Calculated properties

Calculations on thermal ALD of TiSi2 on silicon-terminated TiSi2(111) (C54 structure) with TiI4 as the precursor followed by SiH3Cl as the co-reactant (doses: 10 Pa for 2 s then 100 Pa for 10 s, with 5 s purges) with a mean-field microkinetic model on optB88-vdW//rev-vdW-DF2 (worse than guessing on published processes) (remark: this model missed its lab check; some by-products' volatility is assumed; saturation is unsure, as dense layers rebuild the surface; no growth of TiSi2; that may be false, as this functional puts deposition too far uphill; not yet steady) yield a net Si growth per cycle (100 °C) of 0.00 atoms/nm² and a net Ti growth per cycle (100 °C) of 0.00 atoms/nm².